First-principles data

An In atom (with a share of the trapped electrons; neighbours O at 2.12, 2.18 and 2.50 Å; nearest metal Zn at 2.68 Å; 3.03 Å from the defect) at an O vacancy holding one H (charge -1; as H on metal; the missing O was bonded to 2 In and 2 Zn; nearest metals Zn at 1.9 Å, In at 2.1 Å, Zn at 2.7 Å, In at 3.0 Å and Ga at 3.2 Å) in amorphous indium gallium zinc oxide with an atomic ratio of In:Ga:Zn = 1:1:2 was studied in r2SCAN ΔSCF (remark: not checked against measurements; a learned potential made the glass; metals trap two of the electrons, and in HSE06 such forms are almost never as stable as charge +1; without the cell's charged background, about 0.2 eV higher per unit of positive charge), where its In 3d XPS binding energy shift vs. the mean over In atoms in the defect-free film equals 0.09 eV.
Within DD-PBE0 on HSE06 geometries, a nearest-neighbor C_O–La_Hf pair in baddeleyite-type HfO₂ (charge -2, spin 1/2, on the O site with 4 Hf at a mean 2.20 Å, about C1 symmetry, nucleus: Hf with 6 O at 2.05 to 2.34 Å and 1 C at 2.15 Å, 2.15 Å from the atom with the most spin) (remark: the isotropic part lacks core polarization) is found to have an isotropic hyperfine coupling constant of ¹⁷⁷Hf of -16.4 MHz and a dipolar ¹⁷⁷Hf hyperfine coupling constant T (A∥ = a_iso + 2T) of 1.95 MHz.
Within r2SCAN+rVV10, the ligand transfer F* + Ga(CH3)3 → CH3* + GaF(CH3)2, which hands CH3 to a top Zr atom (originally bonded to 6 F) on (100) face of β-ZrF₄ (1.54 nm² cell) is found to have a Bader atomic charge of the reacting zirconium atom in the transition-state structure of 2.77 e, a Bader atomic charge of the reacting fluorine atom in the transition-state structure of -0.76 e, a Bader atomic charge of the reacting gallium atom in the transition-state structure of 1.45 e and a Bader atomic charge of the reacting carbon atom in the transition-state structure of -0.50 e.
the reaction cyclo[CH(SiH3)CHCHCHCH]* → cyclo[CH(SiH2)CHCHCHCH]* + H* on Si/Ti-terminated Ti5Si3(0001) was studied in r2SCAN+rVV10//rev-vdW-DF2 (remark: not checked against measurements; run without spin, with rev-vdW-DF2's change with spin added; the program warned about an electronic state), where its reaction energy for separately adsorbed reactants and products equals -1.37 eV.
monolayer MoSe₂ with an adsorbed Ti_6 cluster was studied in r2SCAN+rVV10 (remark: this method missed its lab check; reactions weren't searched for, so a lower one may exist), where its energy of the configuration with broken surface bonds relative to the lowest-energy intact one equals -3.23 eV.
A C atom (bonded to 3 H and C; 3.7 Å above the adsorbate-free surface's top heavy atom) of intact adsorbed iPrOH on bare NiAl(110) surface (coverage 1.08 per nm²) was studied in PBEsol ΔSCF on r2SCAN+rVV10 geometries (remark: not checked against measurements; the hole is probably overscreened in this small cell), where its core-level C 1s binding-energy shift (relative to C bonded to 3 H and C in gaseous iPrOH, a mean over 2 such atoms, after adding the adsorbate-free surface's work function) equals -0.42 eV.
A nearest-neighbor N_O–N_O pair in rutile GeO₂ (P4₂/mnm, No. 136) (charge -1, spin 1/2, about C1 symmetry, nucleus: Ge with 5 O at 1.89 to 1.90 Å and 1 N at 1.92 Å, 1.92 Å from the atom with the most spin) was studied in DD-PBE0 on HSE06 geometries (remark: the isotropic part lacks core polarization), where its isotropic component of the germanium-73 hyperfine tensor equals 15.6 MHz and its uniaxial part (A∥ − A_iso)/2 of the Ge-73 hyperfine tensor equals 0.43 MHz.
The band of the Si-O stretch of OH bonded to Hf and Si (one mode per cell) at the reacting site after the step O-Hf(OMe)3* → O-HfH(OMe)2* + H2C=O (earlier: Hf(OMe)4 monomer binds at O-H and loses OMe as MeOH) on SiO₂(101) (α-cristobalite, 4.9 single silanols/nm²) (1.6 nm² cell) was studied in r2SCAN+rVV10 (remark: such values missed their lab check in r2SCAN+rVV10; the product may have lower forms), where its wave number (harmonic) equals 829 cm⁻¹ and its harmonic frequency with H replaced by D equals 842 cm⁻¹.